Calculated properties

Formula; System; Theory; Remark; Infrared intensity I⊥ (per cell, field perpendicular to the surface plane) [km/mol]
α-cristobalite SiO2(101) with a single-silanol density of 4.9 nm⁻²; "band of the C-C stretch of CH bonded to two C and Mg (mixed with the bend of CH bonded to two C and Mg; the higher in wavenumber of 2 such; 2 modes per cell) at the reacting site after the step O-SiMe3* + MgCp2 → O-Mg(C5H5)* + Si(C5H5)Me3 (earlier: SiMe3(NMe2) binds at O-H and loses NMe2 as HNMe2), simulation cell of 1.6 nm²"; r2SCAN+rVV10; "not checked against measurements; the product may have lower forms"; 0.1